{"compound": "Mg4O8PbSi", "space_group": "F-43m, No. 216", "system": "ε_biax = +1% in the (111) plane", "method": "mBJ", "calculated band gap [eV]": 3.07}
{"compound": "GaInO6Sc2", "space_group": "P-6m2, No. 187", "method": "r2SCAN0", "calculated band gap [eV]": 5.11}